First-principles data

| Compound | Case | Functional | Remark | Result |
|---|---|---|---|---|
| clean Si(111)-2×2 with adatoms | band of the twist of SiH2 bonded to Cl and Si (one mode per cell) at the reacting site after the step SiH2Cl2(g) → SiH2Cl* + Cl* (at an adatom and the nearest rest atom (bare Si and bare Si)), 1.5 nm² cell | rev-vdW-DF2 | the product may have lower forms | harmonic vibrational wavenumber ν̃ 656 1/cm |
| β-Si3N4(0001) surface terminated with 6.0 NH2 and 6.0 NH per nm² | band of the symmetric N-H stretch of hydrogen-bonded NH2 bonded to Si (one mode per cell) at the reacting site before the step N-MoF5* + N2H4 → N-MoF4(NHNH2)* + HF (earlier: MoF6 binds at N-H and loses F as HF; one surface proton had also moved), 1.5 nm² cell | rev-vdW-DF2 | such values missed their lab check in r2SCAN+rVV10 | harmonic vibrational wavenumber ν̃ 3382 1/cm |
| α-cristobalite SiO2(101) with 4.9 single silanols per nm² | band of the O-H stretch of hydrogen-bonded OH bonded to Si (one mode per cell) at the reacting site after the step Mo(CO)6 → Mo(CO)5* + CO, 1.6 nm² cell | rev-vdW-DF2 | such values missed their lab check in r2SCAN+rVV10; the product may have lower forms | harmonic vibrational wavenumber ν̃ 3568 1/cm |
| hydroxylated m-HfO2(001) with 7.6 bridging OH/nm² | gain peak (mostly the antisymmetric C-H stretch of CH3 bonded to Si) in the infrared difference spectrum (after less before, reacting groups only, field normal to the surface, 20 cm-1 line width) of the step O-H* + SiMe3(NMe2) → O-SiMe3* + HNMe2, 1.1 nm² cell | r²SCAN+rVV10 | such values missed their lab check in r2SCAN+rVV10; the product may have lower forms | harmonic vibrational wavenumber ν̃ 3087 1/cm |
| 3C-SiC | point defect N(i), 3C polytype, charge +2, C2v symmetry, local vibrational mode: the only one, mainly a stretch of C-N | DFT (r2SCAN) | - | ω_harm 1535 1/cm; localised-mode wavenumber in the harmonic approximation for ¹⁵N rather than ¹⁴N on the defect's N site 1511 1/cm; ω_harm (one ¹²C → ¹³C, 1.27 Å from defect N) 1504 1/cm |